{"formula": "rhombohedral Ti2Ru3Sb2", "sg": "#160", "case": "substitutional Bi on the Sb site (Bi_{Sb}) (11-fold site), 1-in-14 replacement", "xc": "HSE06 hybrid DFT", "calculated largest energy gap near the Fermi level [eV]": 1.103, "calculated energy separation between the highest filled and lowest empty states [eV]": 1.103}